{"compound": "F6In2Zr", "space_group": "P-3m1, trigonal", "method": "rVV10", "E_form [eV/atom]": -3.0}
{"compound": "BeCd3S4", "space_group": "P-43m, cubic", "method": "PET-OMat-S (machine-learned potential)", "E_form [eV/atom]": -0.7}
{"compound": "F3Li2Rb", "space_group": "I4/mmm, tetragonal", "method": "RPA@r²SCAN", "remark": "doubtful: it includes the strain energy of another functional's geometry", "E_form [eV/atom]": -3.1}
{"compound": "ZnSiO3", "space_group": "Amm2", "method": "DFT-r2SCAN", "E_form [eV/atom]": -2.4, "measured": "ZnSiO3 (phase not stated): formation enthalpy -1262 kJ/mol"}
{"compound": "HfMo4TaW2", "space_group": "P4/mmm, tetragonal", "method": "rSCAN", "remark": "doubtful: it includes the strain energy of another functional's geometry", "E_form [eV/atom]": -0.1}
{"compound": "Cd2InLiSe4", "space_group": "I-42m, tetragonal", "method": "AM05", "E_form [eV/atom]": -0.7}
{"compound": "La2MgO6Si", "space_group": "R-3, rhombohedral", "method": "r²SCAN+D3(BJ)-ATM", "remark": "doubtful: it includes the strain energy of another functional's geometry", "E_form [eV/atom]": -3.5}
{"compound": "Al3GaN3P", "space_group": "Amm2, orthorhombic", "method": "DFT-r2SCAN", "E_form [eV/atom]": -1.0}
{"compound": "CoIrTa", "space_group": "P6_3/mmc, hexagonal", "method": "DFT-r2SCAN", "E_form [eV/atom]": -0.4}
{"compound": "AlBaPdZn", "space_group": "R3m, rhombohedral", "method": "PET-OMat-S (machine-learned potential)", "E_form [eV/atom]": -0.5}
{"compound": "AlB2LaO6", "space_group": "R-3, rhombohedral", "method": "DFT (LDA)", "E_form [eV/atom]": -3.2}
{"compound": "AsBiLa2", "space_group": "R-3m, rhombohedral", "method": "rMS-RPBEl", "E_form [eV/atom]": -1.4}
{"compound": "CdMg3Se2Te2", "space_group": "R3m, rhombohedral", "method": "DFT-HSE06", "E_form [eV/atom]": -1.1}
{"compound": "CLiTi2", "space_group": "R3m, rhombohedral", "method": "r²SCAN+SOC", "E_form [eV/atom]": -0.4}
{"compound": "ClLaSe", "space_group": "F-43m, cubic", "method": "DFT-HSE06", "E_form [eV/atom]": -2.4}
{"compound": "Cu2Si2Y", "space_group": "I4/mmm, tetragonal", "method": "BEEF-vdW", "E_form [eV/atom]": -0.6}